{"compound": "tetragonal CuI", "method": "r2SCAN+D4", "exfoliation energy normalised by in-plane area [meV/Å^2]": 14.1}
{"compound": "I₂Te₂Th", "space_group": "C2/m", "method": "vdW-DF3-opt2", "exfoliation energy normalised by in-plane area [meV/Å^2]": 16.0}
{"compound": "IRhTe", "space_group": "C2/m", "method": "r2SCAN+rVV10", "exfoliation energy normalised by in-plane area [meV/Å^2]": 17.5}
{"compound": "La2PBr2", "space_group": "P-3m1", "method": "r2SCAN+rVV10", "exfoliation energy normalised by in-plane area [meV/Å^2]": 12.6}